Calculated properties

When the cesium bismuth fluoride CsBi2F7 (space group R-3m, No. 166) is calculated with r2SCAN meta-GGA, the density is 6.14 g cm⁻³, the formation energy with respect to competing phases is 59 meV per atom and the energy of cohesion is 3.80 eV atom⁻¹.

When Y3Tc (space group Pnma) is calculated with a learned potential, quasi-harmonic to first order, on a structure that the potential relaxed and DFT didn't, the MLIP-predicted CLTE at T = 300 K, averaged over the three axes is 8.7 10⁻⁶/K, the average linear CTE (300–1000 K, MLIP) is 8.9 10⁻⁶/K, the thermodynamic Grüneisen parameter at 300 K computed with a machine-learned interatomic potential is 1.08, the constant-volume temperature derivative of pressure at 300 K from a machine-learned force field is 1.62 MPa/K, the axial thermal expansivity along a at T = 300 K using a machine-learned force field is 13.8 10⁻⁶/K and the b-axis CTE at 300 K (ML potential) is 13.8 10⁻⁶/K.